DFT results

orthorhombic MgGeN2 (Pna21), -1.5% biaxial strain in the (001) plane by PBE => distance from germanium to the furthest atom in its first coordination sphere 1.883 angstrom, lattice strain perpendicular to the (001) planes 0.884 %